Formula	Symmetry	Method	Remark	Energy of mixing from Cs2Pb2Cl3Br3 and Cs2Pb2Cl3I3 in the Pmmm structure [meV/atom]
Cs2Pb2Cl3IBr2	Pmm2	HSE06	doubtful: it includes the strain energy of another functional's geometry	9.110